When RhPdGe (space group Pnma, orthorhombic) is calculated with DFT (r2SCAN), the mean Bader basin volume (Rh) is 15.6 Å³, the mean Bader basin volume (Pd) is 15.9 Å³ and the mean Bader basin volume (Ge) is 12.3 Å³. When LaNbGe (space group P4/nmm, tetragonal) is calculated with DFT (r2SCAN), the mean Bader basin volume (La) is 26.4 Å³, the mean Bader basin volume (Nb) is 18.5 Å³ and the mean Bader basin volume (Ge) is 26.6 Å³. When SrPtZn11 (space group C2/m, monoclinic) is calculated with DFT (r2SCAN), the mean Bader basin volume (Sr) is 17.8 Å³, the mean Bader basin volume (Pt) is 21.8 Å³ and the mean Bader basin volume (Zn) is 15.3 Å³. We ran r2SCAN+rVV10 on CsNaZnTe2 (space group C2/c, monoclinic) and found that its mean Bader basin volume (Cs) is 43.5 Å³, its mean Bader basin volume (Na) is 10.5 Å³, its mean Bader basin volume (Zn) is 17.4 Å³ and its mean Bader basin volume (Te) is 54.0 Å³. When Ba2SbSe3 (space group Immm, orthorhombic) is calculated with r2SCAN+rVV10, the mean Bader basin volume (Ba) is 28.0 Å³, the mean Bader basin volume (Sb) is 30.6 Å³ and the mean Bader basin volume (Se) is 36.2 Å³. When TaVRu2Sb2 (space group Pm, monoclinic) is calculated with DFT (r2SCAN), the mean Bader basin volume (Ta) is 15.5 Å³, the mean Bader basin volume (V) is 11.8 Å³, the mean Bader basin volume (Ru) is 20.2 Å³ and the mean Bader basin volume (Sb) is 22.5 Å³. When VWIr3 (space group P-1, triclinic) is calculated with DFT (r2SCAN), the mean Bader basin volume (V) is 9.0 Å³, the mean Bader basin volume (W) is 12.8 Å³ and the mean Bader basin volume (Ir) is 16.6 Å³. We ran DFT (r2SCAN) on SrSbO3 (space group P21/c) and found that its mean Bader basin volume (Sr) is 16.6 Å³, its mean Bader basin volume (Sb) is 12.1 Å³ and its mean Bader basin volume (O) is 14.3 Å³. We ran r2SCAN+U on Rb3La3PuO8 (space group R-3m, rhombohedral) and found that its mean Bader basin volume (Rb) is 26.3 Å³, its mean Bader basin volume (La) is 20.0 Å³, its mean Bader basin volume (Pu) is 16.8 Å³ and its mean Bader basin volume (O) is 17.6 Å³. We ran DFT (r2SCAN) on Ir5Zn2GaB2 (space group P4/mbm) and found that its mean Bader basin volume (Ir) is 16.9 Å³, its mean Bader basin volume (Zn) is 10.2 Å³, its mean Bader basin volume (Ga) is 9.8 Å³ and its mean Bader basin volume (B) is 5.9 Å³. We ran r2SCAN+rVV10 on CaAl2Si2-type BaMg2As2 (space group P-3m1, trigonal) and found that its mean Bader basin volume (Ba) is 27.9 Å³, its mean Bader basin volume (Mg) is 7.2 Å³ and its mean Bader basin volume (As) is 45.6 Å³. When ScPt5 (space group P-62m, hexagonal) is calculated with DFT (r2SCAN), the mean Bader basin volume (Sc) is 9.3 Å³ and the mean Bader basin volume (Pt) is 17.1 Å³. We ran DFT (r2SCAN) on Ba2ReH7 (space group Fmm2, orthorhombic) and found that its mean Bader basin volume (Ba) is 27.7 Å³, its mean Bader basin volume (Re) is 17.7 Å³ and its mean Bader basin volume (H) is 9.9 Å³. When SrPdPtBi2 (space group P21/m, monoclinic) is calculated with r2SCAN+rVV10, the mean Bader basin volume (Sr) is 20.2 Å³, the mean Bader basin volume (Pd) is 24.4 Å³, the mean Bader basin volume (Pt) is 25.5 Å³ and the mean Bader basin volume (Bi) is 27.8 Å³. When C18H16BNO4 (space group Cc, monoclinic) is calculated with r2SCAN+rVV10, the mean Bader basin volume (C) is 10.7 Å³, the mean Bader basin volume (H) is 6.3 Å³, the mean Bader basin volume (B) is 1.2 Å³, the mean Bader basin volume (O) is 14.8 Å³ and the mean Bader basin volume (N) is 12.6 Å³. When BaNi2Zn9 (space group I41/amd, tetragonal) is calculated with DFT (r2SCAN), the mean Bader basin volume (Ba) is 24.2 Å³, the mean Bader basin volume (Ni) is 14.5 Å³ and the mean Bader basin volume (Zn) is 15.2 Å³. We ran DFT (r2SCAN) on uranyl metavanadate (UV2O8) (space group Pnma, orthorhombic) and found that its mean Bader basin volume (U) is 14.5 Å³, its mean Bader basin volume (V) is 7.8 Å³ and its mean Bader basin volume (O) is 17.7 Å³. When Zr4SiC2 (space group Cmcm, orthorhombic) is calculated with DFT (r2SCAN), the mean Bader basin volume (Zr) is 14.3 Å³, the mean Bader basin volume (Si) is 25.2 Å³ and the mean Bader basin volume (C) is 15.3 Å³. When RbBa(NH2)3 (space group C2/c, monoclinic) is calculated with DFT (r2SCAN), the mean Bader basin volume (Rb) is 28.7 Å³, the mean Bader basin volume (Ba) is 26.9 Å³, the mean Bader basin volume (N) is 20.7 Å³ and the mean Bader basin volume (H) is 5.5 Å³. We ran r2SCAN+U on CoMnFe(PO4)3 (space group Pm) and found that its mean Bader basin volume (Co) is 8.1 Å³, its mean Bader basin volume (Mn) is 8.3 Å³, its mean Bader basin volume (Fe) is 7.9 Å³, its mean Bader basin volume (P) is 2.7 Å³ and its mean Bader basin volume (O) is 14.3 Å³. When Sr3NiC4 (space group C2/m) is calculated with DFT (r2SCAN), the mean Bader basin volume (Sr) is 19.1 Å³, the mean Bader basin volume (Ni) is 19.4 Å³ and the mean Bader basin volume (C) is 16.9 Å³. We ran DFT (r2SCAN) on Ti13Ir8Al9 (space group R3m) and found that its mean Bader basin volume (Ti) is 10.7 Å³, its mean Bader basin volume (Ir) is 32.2 Å³ and its mean Bader basin volume (Al) is 7.6 Å³. We ran r2SCAN+rVV10 on Fr2AuO2 (space group I4/mmm, tetragonal) and found that its mean Bader basin volume (Fr) is 38.6 Å³, its mean Bader basin volume (Au) is 30.7 Å³ and its mean Bader basin volume (O) is 16.3 Å³. We ran DFT (r2SCAN) on Sc6Au5Zn (space group Cmmm, orthorhombic) and found that its mean Bader basin volume (Sc) is 11.2 Å³, its mean Bader basin volume (Au) is 28.7 Å³ and its mean Bader basin volume (Zn) is 20.7 Å³.